Calculated properties

Task: estimate the RPBE result for a single Pt atom adsorbed at the B step edge (triangular microfacet) of Mg(0001) (remark: the adatom is metastable, as it's lower once it enters or rearranges the surface).
Answer: step-foot site energy referenced to the terrace -0.899 eV